{"compound": "indium gallium sulfide InGaS3", "space_group": "#12", "system": "(110) facet, 11.0 Å thin film", "method": "PET-MAD-S 1.6 (machine-learned potential)", "surface energy per unit area [J m-2]": 0.71}